First-principles data

When the (011) facet of Cu$_2$GeS$_3$ (copper germanium sulfide) in Imm2, orthorhombic (outermost layer half a plane of Cu, subsurface S and Cu) is calculated with r²SCAN, the workfunction is 4.34 eV. We ran r²SCAN on the (001) surface of TiCu3 in Pmmn (ending in 2 Cu over Cu) and found that its workfunction is 4.44 eV. We ran r²SCAN on the (10-1) facet of Mn$_3$Al$_2$Si$_3$ in P-1, triclinic (outermost layer MnAl, subsurface Si) and found that its workfunction is 4.36 eV. When the (10-10) facet of ScCo$_6$Ge$_6$ in P-62m, hexagonal (outermost layer ScCo$_2$Ge$_2$, subsurface 2 Ge) is calculated with r²SCAN, the workfunction is 4.16 eV. We ran r²SCAN on the (100) surface of Pt2CuAl in P4/mmm (ending in PtAl over PtCu) and found that its workfunction is 4.94 eV. When the (111) facet of Nb$_3$Cr$_3$C in Fd-3m, cubic (outermost layer 3 Cr, subsurface 3 Nb) is calculated with r²SCAN, the workfunction is 4.32 eV. We ran r²SCAN on the (11-20) surface of La3Pt4 in R-3 (ending in La over 2 Pt) and found that its workfunction is 2.57 eV. We ran r2SCAN+rVV10 on the (101) surface of Y4SnTe3 in I4/mmm (ending in YTe over YSn) and found that its workfunction is 3.11 eV. When the (100) facet of γ-brass Au$_5$Zn$_8$ (outermost layer half a plane of Au$_2$Zn$_4$, subsurface Au) is calculated with r²SCAN, the workfunction is 4.40 eV. We ran r2SCAN+rVV10 on the (010) facet of SrLa$_3$Te$_4$ in Cmmm, orthorhombic (outermost layer La$_2$Te$_2$, subsurface SrLaTe$_2$) and found that its workfunction is 2.56 eV. When the (10-11) facet of Rb$_4$Au$_7$Sn$_2$ in R-3m, rhombohedral (outermost layer Au, subsurface RbAu) is calculated with r²SCAN, the workfunction is 3.32 eV. When the (001) facet of BaGe$_2$P$_2$ in P4$_2$mc, tetragonal (outermost layer half a plane of Ba, subsurface 2 Ge) is calculated with r²SCAN, the workfunction is 3.93 eV. We ran r²SCAN on the (110) facet of Mg$_2$CrRh$_5$B$_2$ in P4/mbm, tetragonal (outermost layer 2 Cr, subsurface MgRh$_2$) and found that its workfunction is 4.00 eV. When the (410) facet of SrZnSb$_2$ in Pnma, orthorhombic (outermost layer ZnSb, subsurface Sr) is calculated with r2SCAN+rVV10, the workfunction is 3.83 eV. We ran r²SCAN on the (10-10) facet of LaPdCu in P-6m2, hexagonal (outermost layer Pd, subsurface La) and found that its workfunction is 4.00 eV. When a (001)-oriented surface of YbSb₂S₄ in Pnma, orthorhombic (Sb termination above S and S) is calculated with r²SCAN, the workfunction is 4.74 eV.